Compound & Symmetry & System & Theory & Remark & Result \\
\hline
SrHfP2O8 & C2/m & neutral O vacancy (site 1 of 3), 36-atom cell & BLYP & - & theoretical largest E_g near the Fermi energy 3.657 eV; theoretical electronic gap between occupied and empty levels 3.657 eV \\
double perovskite Ba2O6SbY & Fm-3m, no. 225 & Er substitutional on Y, 1/4 substitution & r2SCAN meta-GGA & doubtful & theoretical largest E_g near the Fermi energy 2.187 eV \\